compound	system	theory	remark	lower limit of log10 of the uptake rate on TiN(100) over that on SiO2 (150 °C)	lower limit of log10 of the uptake rate on TiN(100) over that on SiO2 (250 °C)	lower limit of log10 of the uptake rate on TiN(100) over that on SiO2 (350 °C)	upper limit of log10 of the uptake rate on TiN(100) over that on SiO2 (150 °C)	upper limit of log10 of the uptake rate on TiN(100) over that on SiO2 (250 °C)	upper limit of log10 of the uptake rate on TiN(100) over that on SiO2 (350 °C)
adsorbate-free TiN(100) paired with non-crystalline SiO2 bearing 4.1 OH per square nanometre	initial uptake of (1-ethyl-1,4-cyclohexadiene)(ethylbenzene)ruthenium after the inhibitor 3-hexyne (100 Pa; a layer with a one-molecule gap in each cell wherever it stays), precursor at 10 Pa	transition-state theory on r2SCAN+rVV10 (no better than guessing on published processes)	this method missed its lab check on sticking probabilities; first steps on ideal surfaces, not a film's selectivity; one patch of a glass that a learned potential made; the limits are for a further step that takes 1 s or no time; the reference surface relaxed to a lower form; the slab has a lower form; this approach missed its lab check on selectivity; uptake on SiO2 is rough; uptake on TiN(100) is rough	-20.2	-17.1	-14.5	-15.8	-9.9	-6.9